Calculated properties

HSE06 hybrid DFT predicts that an N vacancy with added 2 F near the interface of HfO2 on GaN(0001) (1.5 Å into the GaN from interface 1, the Ga face, (0001), of GaN against HfO2) (remark: one site in one model; this method missed its lab check) has a one third of the trace of the 69Ga hyperfine tensor A, atom with the most spin, charge state 0 of 2141.7 MHz.

HSE06 hybrid DFT predicts that Al$_2$O$_3$/Al$_{0.25}$Ga$_{0.75}$N(0001) interface with a nearby nitrogen vacancy (depth 3.5 Å in Al$_{0.25}$Ga$_{0.75}$N, interface 2 = N-polar (000$\bar{1}$) Al$_{0.25}$Ga$_{0.75}$N meeting Al$_2$O$_3$, 4 Ga nearest neighbours) (remark: one site in one model; this method missed its lab check) has a one third of the trace of the 69Ga hyperfine tensor A, atom with the most spin, charge state +2 of 199.4 MHz.

HSE06 hybrid DFT gives interstitial Ga near the interface of a-SiO$_2$ on a-InGaZnO$_4$ (interface model 2) (host a-SiO$_2$, depth from interface 2: 2.3 Å, bonded neighbors: 4 O at q = +3, 1 O at q = +1) (remark: one site in one model; its depth differs with its charge; this method missed its lab check) a one third of the trace of the 69Ga hyperfine tensor A, atom with the most spin, charge state +2 of 6110.0 MHz.

HSE06 hybrid DFT predicts that an N vacancy near the interface of SiO2 on the polar faces of Al0.25Ga0.75N (5.8 Å into the Al0.25Ga0.75N from interface 2, the N face, (000-1), of Al0.25Ga0.75N against SiO2, at a site bonded to 2 Al + 2 Ga) (remark: one site in one model; this method missed its lab check) has a one third of the trace of the 69Ga hyperfine tensor A, atom with the most spin, charge state +2 of 179.4 MHz.

HSE06 hybrid DFT gives interstitial H near the interface of HfO2 on GaAs(110) (0.0 Å into the GaAs from interface 2, the lower (110) face of GaAs against HfO2, bonded to 1 H at charge +1, bonded to 1 Hf at charge -1) (remark: one site in one model; the defect moves or rebonds away from this site; this method missed its lab check) a one third of the trace of the 69Ga hyperfine tensor A, atom with the most spin, charge state 0 of 2388.9 MHz.